Calculated properties

compound  symmetry  method  n (PBEsol)  PBEsol birefringence
KCdAu3(CN)6  P312, No. 149  PBEsol, on the structure from r²SCAN, of the electrons alone  1.886  0.059
ZnTh2TiP2N8  C2, No. 5  PBEsol, on the structure from r²SCAN, of the electrons alone  2.975  0.201